Calculated properties

Compound  System  Functional  Remark  Result
Si vacancy near the pseudomorphic Si/Si0.75Ge0.25(001) interface  depth in Si0.75Ge0.25 = 7.6 Å relative to interface 1, first-shell neighbours 1×Ge, 3×Si  DFT-HSE06  one site in one model; a broken-symmetry spin state; this method missed its lab check  transition level above valence band of Si0.75Ge0.25 (+1/0) 0.02 eV; transition level below conduction band of Si0.75Ge0.25 (+1/0) 0.99 eV; transition level above valence band of Si (+1/0) 0.18 eV; transition level below conduction band of Si (+1/0) 0.80 eV; transition level above valence band of Si0.75Ge0.25 (0/-1) 0.56 eV; transition level below conduction band of Si0.75Ge0.25 (0/-1) 0.45 eV
near-interfacial Ge_i defect in a heterostructure of HfO2/SiO2 on Si0.75Ge0.25(001) epitaxially strained to Si  2.3 Å into the amorphous SiO2 from interface 4, the lower (001) face of Si0.75Ge0.25 against SiO2, bonded to 3 O at charge +2, bonded to 1 H + 1 O + 1 Si at charge 0  HISS  one site in one model; one charge is only metastable; the same calculation in HSE06 missed its lab check  transition level above valence band of Si0.75Ge0.25 (+2/+1) -0.03 eV
Si vacancy with added H near the interface of SiO2 on Si0.75Ge0.25(001) strained to Si  3.5 Å from interface 1 on the Si0.75Ge0.25 side  DFT-HSE06  one site in one model; one charge is only metastable; the defect moves or rebonds away from this site; this method missed its lab check  transition level above valence band of Si0.75Ge0.25 (+1/0) -0.29 eV